First-principles data

When gaseous ZrCl3(SMe) (name: trichloro(methanethiolato)zirconium) is calculated with r2SCAN-D4//ωB97X-D3(BJ) (remark: not checked against measurements), the vertical ionization energy is 9.59 eV, the adiabatic ionization energy is 9.09 eV, the vertical electron affinity is 0.86 eV, the adiabatic electron affinity is 1.43 eV and the anion vertical detachment energy is 1.82 eV.
We ran HSE06 hybrid DFT on the point defect La$_{Ga}$ in hexagonal GaN (neutral) (remark: from a small supercell, whose images affect the defect strongly) and found that its distance from La to N (the 3 nearest N) is 2.26 Å, its stretching force constant between La and N (the 3 nearest N) is 9.6 eV/Å², its distance from La to N (the 4th nearest N) is 2.30 Å and its stretching force constant between La and N (the 4th nearest N) is 8.0 eV/Å².
When the reaction HfCp(NMe2)3 → C11H22HfN3* + H* (by C-H scission; HfCp(NMe2)3 = (cyclopentadienyl)tris(dimethylamido)hafnium) on clean cobalt (0001) surface (0.84 nm² cell) is calculated with optB88-vdW//r2SCAN+rVV10 (remark: r2SCAN+rVV10 missed its lab check on barriers; crowded by its periodic images), the activation barrier (from the adsorbed state) is 0.70 eV and the transition-state energy (relative to the separated reactants) is -0.94 eV.
We ran r2SCAN+rVV10 on Gd-doped rocksalt AlN with 25% of the cation sites substituted (stress-free, one quasi-random Al36Gd12N48 cell) (remark: not checked against measurements) and found that its lattice constant a is 4.380 Å.
When the reaction AlHCl2* → AlCl2* + H* on Ni(111) is calculated with RPBE//rev-vdW-DF2 (remark: the saddle is mainly another motion than the bond's breaking), the activation barrier from the adsorbed reactant is 0.15 eV and the energy of the transition state relative to the gas-phase reactant is -0.51 eV.
We ran B2GP-PLYP-D3(BJ)//ωB97X-D3(BJ) on electron-impact ion-pair formation from gas-phase OsF$_4$ giving OsF$_3$⁺ and F⁻ (remark: not checked against measurements; a ground state's spin is unsure) and found that its thermochemical threshold energy at 0 K is 10.55 eV.
We ran r2SCAN+rVV10 on the etch step HCl(g) → Cl (on 2 Zn) + H (on 1 O) (HCl splitting its H-Cl bond, starting over In and O) on adsorbate-free amorphous InGaZnO$_4$ (1.16 nm² cell) (remark: not checked against measurements; one patch of a glass that a learned potential made) and found that its reaction energy (from the separated reactants to the product) is -2.61 eV.
When NH$_2$ on clean β-Si$_3$N$_4$(0001) (coverage 0.67 per nm², intact) is calculated with r2SCAN+rVV10 (remark: the surface is metastable, as it has a lower form), the deformation energy of the surface is 1.37 eV, the deformation energy of the adsorbate is 0.02 eV, the interaction energy of the deformed adsorbate and surface is -4.83 eV, the nonlocal dispersion term of the adsorption energy is -0.11 eV, the zero-point energy change on adsorption is 0.20 eV and the highest harmonic wavenumber of the adsorbate is 3596 cm-1.